{"formula": "tetragonal PtAu₂Zn₃ intermetallic", "sg": "P4/mmm", "xc": "r2SCAN", "ρλ along the worst axis [×10⁻¹⁶ Ω m²]": 10.7}